First-principles data

the reaction MoOCl4(g) + 5 BH3(g) → Mo(s) + 4 BH2Cl(g) + BH2OH(g) + 2 H2(g)
functional: RPBE//rev-vdW-DF2
remark: this method missed its lab check, putting depositions too far uphill
electronic contribution to the reaction energy: -4.15 eV
reaction free energy at 200 °C with each gas at 1 bar: -4.77 eV
reaction free energy at 300 °C with each gas at 1 bar: -4.90 eV
reaction free energy at 400 °C with each gas at 1 bar: -5.04 eV

reaction Ru(acac)2(CO)2(g) + chd(g) → Ru(s) + cyclo[CH2CH2CH2CH2CHCH](g) + 3 C2H4(g) + 6 CO(g), acac: acetylacetonate, chd: 1,3-cyclohexadiene
functional: optB88-vdW//rev-vdW-DF2
remark: this method missed its lab check, putting depositions too far uphill
electronic contribution to the reaction energy: 7.66 eV
reaction free energy at 200 °C with each gas at 1 bar: 1.08 eV
reaction free energy at 300 °C with each gas at 1 bar: -0.15 eV
reaction free energy at 400 °C with each gas at 1 bar: -1.37 eV

the reaction Rh(C2H4)2Cp(g) + 18 H2O(g) → Rh(s) + 9 CO2(g) + 49/2 H2(g)
functional: RPBE//rev-vdW-DF2
remark: this method missed its lab check, putting depositions too far uphill
electronic contribution to the reaction energy: 6.81 eV
reaction free energy at 200 °C with each gas at 1 bar: -4.70 eV
reaction free energy at 300 °C with each gas at 1 bar: -6.21 eV
reaction free energy at 400 °C with each gas at 1 bar: -7.79 eV

reaction Ir(CH2CHCHCH2)Cp(g) + 47/4 O2(g) → Ir(s) + 9 CO2(g) + 11/2 H2O(g)
functional: r2SCAN+rVV10//rev-vdW-DF2
remark: this method missed its lab check, putting depositions too far uphill
electronic contribution to the reaction energy: -50.10 eV
reaction free energy at 200 °C with each gas at 1 bar: -50.68 eV
reaction free energy at 300 °C with each gas at 1 bar: -50.88 eV
reaction free energy at 400 °C with each gas at 1 bar: -51.08 eV